Calculated properties

| crystal | space group | case | method | remark | result |
|---|---|---|---|---|---|
| Pt₃Ga | Pm-3m | on the lattice of Fe3Ga | DFT (PBE) | - | mean density of states in a window of roughly ±0.2 eV centred on EF 0.403 states/eV per atom; average electron speed at the Fermi level 4.914 10⁵ m/s |
| MoSb2 | Pnnm | +1.6% biaxial strain in the (001) plane, other dimensions held | DFT (PBEsol) | - | mean density of states in a window of roughly ±0.2 eV centred on EF 0.919 states/eV per atom; strain energy Es 9.011 meV per atom; average in-plane stress (tensile positive) 4.020 GPa |
| Nb2CAl MAX phase | P63/mmc | - | r2SCAN+SOC | - | mean density of states in a window of roughly ±0.2 eV centred on EF 0.372 states/eV per atom |
| silicon carbide (SiC) | P6₃/mmc | -1% uniaxial strain along [11-20] | r2SCAN meta-GGA | - | mean density of states in a window of roughly ±0.2 eV centred on EF 0.106 states/eV per atom |
| RuCoNiSi6 | P3m1 | - | revPBE | - | mean density of states in a window of roughly ±0.2 eV centred on EF 0.326 states/eV per atom |
| MgHg | R-3m | - | r2SCAN+rVV10 | - | mean density of states in a window of roughly ±0.2 eV centred on EF 0.360 states/eV per atom; average electron speed at the Fermi level 11.87 10⁵ m/s |
| LaMnPS | P4/nmm | at 8 GPa | r2SCAN+rVV10 | - | mean density of states in a window of roughly ±0.2 eV centred on EF 0.274 states/eV per atom; near-EF spin polarization 9.51 %; largest atomic spin magnetic moment 1.900 μ_B |
| Pd₂GeSi | P4mm | - | r2SCAN meta-GGA | doubtful | mean density of states in a window of roughly ±0.2 eV centred on EF 0.223 states/eV per atom |